DFT results

IrO<sub>4</sub>Rh (#65) ((100) in-plane biaxial strain of +2%, no out-of-plane cell relaxation) was studied in PET-MAD-S 1.6 (machine-learned potential), where its energy difference ΔE with respect to the unstrained lattice equals 16.01 meV/atom and its average of the two in-plane principal stresses (tension taken as positive) equals 11.56 GPa.